{"formula": "tetragonal CaCu2Si2", "sg": "I4/mmm", "xc": "r2SCAN+rVV10", "net moment [μB/atom]": 0.0}
{"formula": "trigonal Sc5Zr3In4N4", "sg": "P3m1", "xc": "r²SCAN", "lowest plasma frequency of any direction [eV]": 0.56, "highest plasma frequency of any direction [eV]": 4.54, "resistivity times mean free path, along the best axis [10⁻¹⁶ Ω m²]": 13.4, "resistivity times mean free path, along the worst axis [10⁻¹⁶ Ω m²]": 559.7, "root-mean-square Fermi velocity [10⁵ m/s]": 5.11, "ratio of the middle to the lowest plasma frequency": 8.1}
{"formula": "Chevrel phase HoMo6Se8", "xc": "r2SCAN+rVV10", "spin polarisation of the current, negative for the minority spin [%]": 0.0, "root-mean-square Fermi velocity [10⁵ m/s]": 1.67, "lowest plasma frequency of any direction [eV]": 0.91, "resistivity times mean free path [10⁻¹⁶ Ω m²]": 50.0, "resistivity times mean free path, along the best axis [10⁻¹⁶ Ω m²]": 24.7, "resistivity times mean free path, along the worst axis [10⁻¹⁶ Ω m²]": 102.3}
{"formula": "tetragonal SrIr2GeAs", "sg": "I4mm", "xc": "isotropic Eliashberg theory in PBEsol", "superconducting temperature by isotropic Eliashberg theory [K]": 0.4}
{"formula": "rhombohedral NaLiSO4", "sg": "R-3", "case": "temperature: 300", "xc": "Boltzmann equation in PET-MAD, on a structure that the potential relaxed and DFT didn't", "mean width of the phonons, as a share of their frequency, at 300 K by the Boltzmann equation in a learned potential [%]": 8.7}
{"formula": "monoclinic Na2MgSiO4", "sg": "Pc", "xc": "DD-r2SCANH", "excess of the least direct gap over the band gap by DD-r2SCANH [eV]": 0.11}
{"formula": "orthorhombic ZnMoTeO6", "sg": "P21212", "xc": "HSE06", "energy of formation [eV/atom]": -1.5}
{"formula": "triclinic Li2Ca2(CO3)3", "sg": "P1", "xc": "r²SCAN", "calculated band gap [eV]": 5.9}